compound; space group; system; functional; DOS within ~0.2 eV of E_F [states/eV per atom]
AlY₈; I4/mmm, tetragonal; (1 0 1) facet, 8.7 Å thick; SCAN+rVV10; 1.586
AgPd₂W; P4/mmm, tetragonal; (1 1 0) facet, 3.9 Å thick; r2SCAN meta-GGA; 0.690
SnAg₃; I4/mmm, tetragonal; (1 0 0) facet, 6.3 Å thick; MS0; 0.401
In₂PdZr; -; (001)-oriented film, film thickness ~10 Å, plane indexed on the ordered lattice, Tl replacing the outermost In atoms; MVS; 0.534